{"formula": "ScAl3B2N6", "sg": "P3m1", "xc": "PET-MAD-S 1.6 (machine-learned potential)", "remark": "without LO-TO splitting", "maximum zone-center phonon frequency (no LO-TO splitting) [cm-1]": 1142}
{"formula": "vacancy-ordered double perovskite rubidium hexabromoplatinate(IV)", "case": "on the lattice of K2PtBr6", "xc": "PBE", "remark": "without LO-TO splitting", "maximum zone-center phonon frequency (no LO-TO splitting) [cm-1]": 224}
{"formula": "SnCdSSe", "case": "freestanding sheet, +1.6% biaxial strain in its plane", "xc": "LDA", "remark": "without LO-TO splitting", "maximum zone-center phonon frequency (no LO-TO splitting) [cm-1]": 257}
{"formula": "NbSi3C2Ge2", "sg": "P3m1", "xc": "GFN1-xTB (tight binding)", "remark": "without LO-TO splitting", "maximum zone-center phonon frequency (no LO-TO splitting) [cm-1]": 871}
{"formula": "CdHgSTe", "sg": "P3m1", "xc": "PBE", "remark": "without LO-TO splitting", "maximum zone-center phonon frequency (no LO-TO splitting) [cm-1]": 238}
{"formula": "TaSe2", "sg": "P63/mmc", "xc": "LDA", "remark": "without LO-TO splitting", "maximum zone-center phonon frequency (no LO-TO splitting) [cm-1]": 273}
{"formula": "Sc3AlGaN5", "sg": "Imm2", "case": "+1.5% biaxial strain in the (010) plane", "xc": "r²SCAN", "remark": "without LO-TO splitting", "maximum zone-center phonon frequency (no LO-TO splitting) [cm-1]": 670}
{"formula": "Cs4SnS4", "sg": "P-43m", "xc": "PET-OMat-S (machine-learned potential)", "remark": "without LO-TO splitting", "maximum zone-center phonon frequency (no LO-TO splitting) [cm-1]": 304}